Calculated properties

According to r²SCAN+rVV10, Pnma BaCu<sub>2</sub>Se<sub>2</sub>(101) covered by P-3m1 Sb<sub>2</sub>Te(0001) has a shortest interfacial contact distance of 2.63 angstrom and an interface dipole (ID) of -0.01 eV.

At the r²SCAN+rVV10 level, C2/m Sc<sub>2</sub>Si<sub>2</sub>O<sub>7</sub>(010) covered by I4<sub>1</sub>md NbAs(001) shows a shortest interfacial contact distance of 2.96 angstrom and an interface dipole (ID) of 0.11 eV.